Calculations on Nd<sub>2</sub>GeO<sub>5</sub> [P2<sub>1</sub>/c, #14] (temperature: 300) with hybrid DFT (HSE06) yield a c-axis κ<sub>l</sub> at room temperature obtained by solving the BTE at the HSE06 level of 1.95 W/m·K.
With hybrid DFT (HSE06), we obtain for TlLaSe2 [R-3m] (temperature: 300) a c-axis κ<sub>l</sub> at room temperature obtained by solving the BTE at the HSE06 level of 0.65 W/m·K.
Calculations on kesterite Ag<sub>2</sub>ZnSnTe<sub>4</sub> (temperature: 300) with hybrid DFT (HSE06) yield a c-axis κ<sub>l</sub> at room temperature obtained by solving the BTE at the HSE06 level of 1.83 W/m·K.
Calculations on ordered ZnSe<sub>0.75</sub>S<sub>0.25</sub> [P-43m, #215] (temperature: 300) with hybrid DFT (HSE06) yield a c-axis κ<sub>l</sub> at room temperature obtained by solving the BTE at the HSE06 level of 15.90 W/m·K.